First-principles data

interstitial H in amorphous In-Sn oxide (In:Sn = 5:1) by DD-PBE0 (remark: a learned potential made the glass; not checked against measurements; leaves out levels buried in the valence band; some of its traps are shallow in r2SCAN, and may ionise in a larger cell) => site standard deviation of the occupied KS defect level for hydroxyl plus two trapped electrons at charge -1 0.29 eV